Crystal	Case	Functional	Remark	Initial-state ΔBE(Ga 2p) vs. defect-free crystal (single atom at r = 2.3 Å from defect center) [eV]	Initial-state ΔBE(Ga 2p) vs. defect-free crystal (single atom at r = 2.6 Å from defect center) [eV]	Initial-state ΔBE(Ga 2p) vs. defect-free crystal (single atom at r = 2.7 Å from defect center) [eV]	Gallium 2p initial-state core-level shift (CLS) in binding energy with respect to the pristine crystal, for the one atom with the lower value among 2 inequivalent types 4.2 Å from the center of the defect [eV]	Ga 2p BE(defective) − BE(pristine), initial state only, single atom, higher-valued of 2 kinds of site at 4.2 Å from the defect centre [eV]	Initial-state ΔBE(Ga 2p) vs. defect-free crystal (single atom at r = 4.3 Å from defect center) [eV]
zinc-blende gallium monoarsenide	(Mg_{Ga} + V_{As}) complex, defect charge of -2	r²SCAN	such values missed their lab check, which had only other elements; one k-point can split like atoms by about 0.3 eV	-0.91	0.09	-0.15	-0.62	-0.54	-0.61